orthorhombic Be₄Pr₃Si₄ (Immm, orthorhombic) was studied in DFT (r2SCAN), where its energy of formation equals -0.54 eV per atom.

tetragonal Be₃ZnTe₄ (I4̄2m, tetragonal) was studied in r2SCAN+rVV10, where its energy of formation equals -0.47 eV per atom.

Ba5Bi3O (I4/mcm) was studied in hybrid DFT (HSE06), where its energy of formation equals -1.48 eV per atom.

zircon-type ScPO₄ (I4₁/amd, tetragonal) was studied in hybrid DFT (HSE06), where its energy of formation equals -3.06 eV per atom.

Within rev-vdW-DF2, Sr2RhGa (R3m) is found to have an energy of formation of -0.48 eV per atom.

Within DFT (r2SCAN), tetragonal TiMg₂Sc₂ (I4/mmm, tetragonal) is found to have an energy of formation of -0.02 eV per atom.

orthorhombic ZrSc₂N₃ (Immm, orthorhombic) was studied in DFT-PBEsol, where its energy of formation equals -2.08 eV per atom.

Within r2SCAN+rVV10, tetragonal HgLiCsTe₂ (I4̄m2, tetragonal) is found to have an energy of formation of -0.92 eV per atom.

CrB-type ScSi was studied in DFT (r2SCAN), where its energy of formation equals -0.87 eV per atom.

tetragonal AlFe₅Mn₂ (I4/mmm, tetragonal) was studied in DFT (r2SCAN), where its energy of formation equals -0.04 eV per atom.

rhombohedral SrBaO₂ (R3̄m, rhombohedral) was studied in DFT (r2SCAN), where its energy of formation equals -2.85 eV per atom.

orthorhombic Rb₂SiP₂ (Ibam, orthorhombic) was studied in r2SCAN+rVV10, where its energy of formation equals -0.61 eV per atom.

Within hybrid DFT (HSE06), pyrochlore Sn₂Bi₂O₇ (Fd3̄m, cubic) is found to have an energy of formation of -1.42 eV per atom.

Within r2SCAN+rVV10, orthorhombic CdBaGeTe₄ (Ama2, orthorhombic) is found to have an energy of formation of -0.79 eV per atom.

gamma-MgH₂ (Pbcn, orthorhombic) was studied in DFT (r2SCAN), where its energy of formation equals -0.26 eV per atom. In experiments on MgH2 (rutile, P42/mnm), the formation enthalpy is -75.3 kJ/mol.

tetragonal In₄SbTe₃ (I4/mmm, tetragonal) was studied in r2SCAN+rVV10, where its energy of formation equals -0.34 eV per atom.

Within r2SCAN+rVV10, orthorhombic SrLiSb₂ (Pnma, orthorhombic) is found to have an energy of formation of -0.78 eV per atom.

La6UO12 (R-3) was studied in hybrid DFT (HSE06), where its energy of formation equals -3.60 eV per atom.

cubic Cu₂LiSi (Fm3̄m, cubic) was studied in DFT (r2SCAN), where its energy of formation equals -0.21 eV per atom.

hcp Ti was studied in DFT (r2SCAN), where its energy of formation equals 0.02 eV per atom.

Within DFT (r2SCAN), monoclinic YSrLiS₃ (C2/m, monoclinic) is found to have an energy of formation of -2.24 eV per atom.

orthorhombic GaMgAgTe₃ (C222₁, orthorhombic) was studied in r2SCAN+rVV10, where its energy of formation equals -0.53 eV per atom.

Within DFT (r2SCAN), orthorhombic Co₂FeTm₂ (Immm, orthorhombic) is found to have an energy of formation of -0.17 eV per atom.

orthorhombic Bi₃Te (Pmmm, orthorhombic) was studied in DFT (LDA), where its energy of formation equals -0.04 eV per atom.

Within hybrid DFT (HSE06), trigonal Be₂CaAs₂ (P3̄m1, trigonal) is found to have an energy of formation of -0.72 eV per atom.

Within r2SCAN+rVV10, fluorite-type BaCl₂ is found to have an energy of formation of -3.01 eV per atom. In the lab, BaCl2 (Pnma) shows a formation enthalpy of -860 kJ/mol (standard enthalpy, from Born-Haber cycle data).

Within rev-vdW-DF2, rhombohedral Bi₂Te₃ (R3̄m, rhombohedral) is found to have an energy of formation of -0.22 eV per atom. Experimentally, Bi2Te3 (R-3m) has a formation enthalpy of -77.4 kJ/mol (298 K).

Within DFT (r2SCAN), orthorhombic AuPd₈Te₂ (Pnma, orthorhombic) is found to have an energy of formation of -0.19 eV per atom.

Within DFT (r2SCAN), chalcopyrite InAuSe₂ is found to have an energy of formation of -0.38 eV per atom.

Within DFT (r2SCAN), monoclinic Rh₄Mg₃B₂ (P2/m, monoclinic) is found to have an energy of formation of -0.56 eV per atom.

Within DFT (r2SCAN), triclinic BaP₈ (P1̄, triclinic) is found to have an energy of formation of -0.41 eV per atom.

Within DFT (r2SCAN), monoclinic IrCs₄O₄ (C2/m, monoclinic) is found to have an energy of formation of -1.34 eV per atom.